Calculated properties

rVV10 run on C4Se6 [P21/c] finished: mean radius of the first coordination shell around the selenium site = 1.897 Å
r²SCAN run on Ba2CaNbSe6 [C2/m] finished: mean radius of the first coordination shell around the selenium site = 2.573 Å
HSE06 run on BeCdHgSe3 [Cm] finished: mean radius of the first coordination shell around the selenium site = 2.402 Å
r²SCAN run on Mg2BeCd2HgSe6 [Pm] finished: mean radius of the first coordination shell around the selenium site = 2.561 Å
HSE06+D3 run on C10H4Cl2N4Se4 [P2_1/c] finished: mean radius of the first coordination shell around the selenium site = 1.868 Å